When Ti7C2N5 (C2/m) (C2/m order with 48% unlike pairs) is calculated with DFT (r2SCAN) (remark: doubtful: it includes the strain energy of another functional's geometry), the relative energy taking the C2/m atomic ordering with 52% unlike-species pairs as zero is 3.389 meV per atom.